compound & case & functional & remark & result \\
\hline
reaction Ni(PF$_3$)$_4$* → Ni(PF$_3$)$_3$* + PF$_3$* on Al/Ni-terminated NiAl(110) precovered with 1.8 CH$_3$CH(CH$_2$)CH$_3$ per nm² & slab cell with a surface area of 1.64 nm² & harmonic transition-state theory on optB88-vdW//rev-vdW-DF2 & the same calculation in rev-vdW-DF2 missed its lab check on clean surfaces' barriers; only an estimate, as no saddle converged; may be too fast, as any rise to the separated fragments isn't counted & decadic logarithm of the forward rate coefficient in s⁻¹ at 200 °C -0.9; decadic logarithm of the forward rate coefficient in s⁻¹ at 300 °C 1.5; decadic logarithm of the forward rate coefficient in s⁻¹ at 400 °C 3.3; log10 of the probability of reaction per impinging gas molecule at 300 °C, provided the layer does not block it -7.9 \\
SiH$_3$CH$_3$* dissociation into SiH$_2$CH$_3$* and H* on Si-terminated CoSi$_2$(111) with 5.4 preadsorbed Co atoms per nm² & slab cell with a surface area of 1.12 nm² & harmonic transition-state theory on rev-vdW-DF2 & this method missed its lab check on clean surfaces' barriers; an adsorbed state may be short-lived; it may split as it lands; the saddle has no imaginary mode on a rigid slab & decadic logarithm of the forward rate coefficient in s⁻¹ at 200 °C 12.7; decadic logarithm of the forward rate coefficient in s⁻¹ at 300 °C 12.7; decadic logarithm of the forward rate coefficient in s⁻¹ at 400 °C 12.7 \\
reaction Ta(NH3)Cp(CO)3* → Ta(NH3)Cp(CO)2* + CO* on N-terminated ε-TaN(10-11) & - & harmonic transition-state theory on rev-vdW-DF2 & this method missed its lab check on barriers; the barrier may be too low, as DFT didn't follow the whole path & decadic logarithm of the forward rate coefficient in s⁻¹ at 200 °C 8.1; decadic logarithm of the forward rate coefficient in s⁻¹ at 300 °C 8.9; decadic logarithm of the forward rate coefficient in s⁻¹ at 400 °C 9.4 \\
reaction HfCp(NH)Cl2* + H* → HfCp(NH)Cl* + HCl* on Hf/N-terminated HfN(100) & - & harmonic transition-state theory on optB88-vdW//rev-vdW-DF2 & the same calculation in rev-vdW-DF2 missed its lab check on barriers; the surface itself rearranges; freeing the products takes more than this barrier; only an estimate, as no saddle converged; a reactant or product has no intact minimum & log₁₀(k$_1$/s⁻¹), forward step, per site with θ = 1 for each adsorbed reactant, T = 200 °C -10.3; log₁₀(k$_1$/s⁻¹), forward step, per site with θ = 1 for each adsorbed reactant, T = 300 °C -6.3; log₁₀(k$_1$/s⁻¹), forward step, per site with θ = 1 for each adsorbed reactant, T = 400 °C -3.5 \\
the reaction RhH(CO)* → Rh(CO)* + H* on Rh(111) & - & harmonic transition-state theory on r²SCAN+rVV10//rev-vdW-DF2 & the same calculation in rev-vdW-DF2 missed its lab check on barriers; a ligand is bound by another atom than usual; the slab's lower magnetic state isn't used & decadic logarithm of the forward rate coefficient in s⁻¹ at 200 °C 10.4; decadic logarithm of the forward rate coefficient in s⁻¹ at 300 °C 11.0; decadic logarithm of the forward rate coefficient in s⁻¹ at 400 °C 11.4 \\
reaction CoCp(CO)* → Co(Cp)* + CO* on Co(0001) & - & harmonic transition-state theory on r²SCAN+rVV10//rev-vdW-DF2 & the same calculation in rev-vdW-DF2 missed its lab check on barriers & decadic logarithm of the forward rate coefficient in s⁻¹ at 200 °C 8.5; decadic logarithm of the forward rate coefficient in s⁻¹ at 300 °C 9.3; decadic logarithm of the forward rate coefficient in s⁻¹ at 400 °C 9.9; log10 of the reverse rate constant in s⁻¹ at 300 °C, per site at unit coverages 9.8 \\
reaction CH3OH* → CH3* + OH* on Ir(111) precovered with 1.9 (MeCp) per nm² & slab cell with a surface area of 1.61 nm² & harmonic transition-state theory on rev-vdW-DF2 & this method missed its lab check on clean surfaces' barriers & decadic logarithm of the forward rate coefficient in s⁻¹ at 200 °C -7.7; decadic logarithm of the forward rate coefficient in s⁻¹ at 300 °C -4.3; decadic logarithm of the forward rate coefficient in s⁻¹ at 400 °C -1.9; log10 of the reverse rate constant in s⁻¹ at 300 °C, per site at unit coverages -6.6; log10 of the probability of reaction per impinging gas molecule at 300 °C, provided the layer does not block it -14.9 \\
surface reaction Ru(acac)3(ads) → Ru(acac)2(ads) + acac(ads) on Ru(0001) at an initial Si coverage of 12.6 nm⁻² & 1.59 nm² cell, acac: acetylacetonate & harmonic transition-state theory on r²SCAN+rVV10//rev-vdW-DF2 & the same calculation in rev-vdW-DF2 missed its lab check on clean surfaces' barriers; the surface itself rearranges; an adsorbed state may be short-lived; the layer has a lower arrangement that the search missed; the search may have missed a lower arrangement of the layer; the path may rise further; only an estimate, as no saddle converged; may be too fast, as any rise to the separated fragments isn't counted & decadic logarithm of the forward rate coefficient in s⁻¹ at 200 °C 5.6; decadic logarithm of the forward rate coefficient in s⁻¹ at 300 °C 6.7; decadic logarithm of the forward rate coefficient in s⁻¹ at 400 °C 7.5 \\
reaction cyclo[C(CH)CHCHCHCH]* → cyclo[CCHCHCHCH]* + CH* on Si-terminated HfSi(210) (axes b < c < a) & - & harmonic transition-state theory on rev-vdW-DF2 & this method missed its lab check on barriers & decadic logarithm of the forward rate coefficient in s⁻¹ at 200 °C -2.6; decadic logarithm of the forward rate coefficient in s⁻¹ at 300 °C 0.2; decadic logarithm of the forward rate coefficient in s⁻¹ at 400 °C 2.1; log10 of the reverse rate constant in s⁻¹ at 300 °C, per site at unit coverages -3.0 \\
CHOH* scission to COH* + H* on Si-terminated ZrSi$_2$ (021) (axis convention c < a < b) & - & harmonic transition-state theory on r²SCAN+rVV10//rev-vdW-DF2 & the same calculation in rev-vdW-DF2 missed its lab check on barriers & decadic logarithm of the forward rate coefficient in s⁻¹ at 200 °C 3.0; decadic logarithm of the forward rate coefficient in s⁻¹ at 300 °C 4.8; decadic logarithm of the forward rate coefficient in s⁻¹ at 400 °C 6.1; log10 of the reverse rate constant in s⁻¹ at 300 °C, per site at unit coverages 3.5 \\
reaction cyclo[CH$_2$CH$_2$CH$_2$CH$_2$CH]* → cyclo[CH$_2$CH$_2$CH$_2$CHCH]* + H* on Al/Cu-terminated η2-CuAl(001) (axes b < c < a) & - & harmonic transition-state theory on rev-vdW-DF2 & this method missed its lab check on barriers & decadic logarithm of the forward rate coefficient in s⁻¹ at 200 °C 2.2; decadic logarithm of the forward rate coefficient in s⁻¹ at 300 °C 4.1; decadic logarithm of the forward rate coefficient in s⁻¹ at 400 °C 5.5; log10 of the reverse rate constant in s⁻¹ at 300 °C, per site at unit coverages 4.8 \\
CCHCHCC* → CHCHC* + C2* on Si/Ti-terminated Ti$_5$Si$_3$(0001) & - & harmonic transition-state theory on rev-vdW-DF2 & this method missed its lab check on barriers; the program warned about an electronic state & decadic logarithm of the forward rate coefficient in s⁻¹ at 200 °C 2.7; decadic logarithm of the forward rate coefficient in s⁻¹ at 300 °C 4.5; decadic logarithm of the forward rate coefficient in s⁻¹ at 400 °C 5.8 \\
reaction Co(tmeda)Cl* + Al(C2H5)3Cl* → Co(tmeda)(C2H5)Cl* + Al(C2H5)2Cl* on Al/Co-terminated CoAl(110) & tmeda: tetramethylethylenediamine & harmonic transition-state theory on r²SCAN+rVV10//rev-vdW-DF2 & the same calculation in rev-vdW-DF2 missed its lab check on barriers; the energy of spin polarization is rev-vdW-DF2's; the program warned about an electronic state; may be too high, as its change with spin is borrowed; only an estimate, as no saddle converged; the slab's lower magnetic state isn't used & log₁₀(k$_1$/s⁻¹), forward step, per site with θ = 1 for each adsorbed reactant, T = 200 °C -12.4; log₁₀(k$_1$/s⁻¹), forward step, per site with θ = 1 for each adsorbed reactant, T = 300 °C -8.0; log₁₀(k$_1$/s⁻¹), forward step, per site with θ = 1 for each adsorbed reactant, T = 400 °C -4.9; log10 of the reverse rate constant in s⁻¹ at 300 °C, per site at unit coverages -5.4 \\
hydrogen loss from adsorbed SiH$_3$N(CH$_3$)$_2$ (SiH$_3$N(CH$_3$)$_2$* → SiH$_2$N(CH$_3$)$_2$* + H*) on the Si-terminated C54-TiSi$_2$(111) slab carrying 4.4 preadsorbed CH$_3$CH(CH$_3$)O/nm² & slab cell with a surface area of 1.36 nm² & harmonic transition-state theory on r²SCAN+rVV10//rev-vdW-DF2 & the same calculation in rev-vdW-DF2 missed its lab check on clean surfaces' barriers; the surface itself rearranges; the layer rearranges into a lower form than its reference; an adsorbed state may be short-lived; it may split as it lands; the layer has a lower arrangement that the search missed; counts from the reactant's rearranged layer; the top may be too high, as its layer is in a higher form than the reactant's; the search may have missed a lower arrangement of the layer; may be too fast, as any rise to the separated fragments isn't counted & decadic logarithm of the forward rate coefficient in s⁻¹ at 200 °C -6.4; decadic logarithm of the forward rate coefficient in s⁻¹ at 300 °C -3.4; decadic logarithm of the forward rate coefficient in s⁻¹ at 400 °C -1.3 \\
the reaction Cu(dmap)2* → Cu(CH3N(CH3)CH2CH(CH2)O)(dmap)* + H* on Al-terminated θ-CuAl2(001) precovered with 2.7 CH3CH(CH2)CH3 per nm² & 1.83 nm² cell, dmap: 1-dimethylamino-2-propoxide & harmonic transition-state theory on RPBE//rev-vdW-DF2 & the surface itself rearranges; the layer rearranges into a higher form than its reference, and a lower one may exist; the search may have missed a lower arrangement of the layer; may be too fast, as any rise to the separated fragments isn't counted & decadic logarithm of the forward rate coefficient in s⁻¹ at 200 °C -4.0; decadic logarithm of the forward rate coefficient in s⁻¹ at 300 °C -1.1; decadic logarithm of the forward rate coefficient in s⁻¹ at 400 °C 1.0 \\
decomposition SiI$_2$N(CH$_3$)$_2$* → N(CH$_3$)$_2$* + SiI$_2$* on MoSi$_2$(110) (tetragonal, Mo/Si-terminated) & - & harmonic transition-state theory on rev-vdW-DF2 & this method missed its lab check on barriers; an adsorbate has partly split; the barrier may be far too high, as the path may not begin at the reactant's lowest pose & decadic logarithm of the forward rate coefficient in s⁻¹ at 200 °C -0.4; decadic logarithm of the forward rate coefficient in s⁻¹ at 300 °C 1.9; decadic logarithm of the forward rate coefficient in s⁻¹ at 400 °C 3.4 \\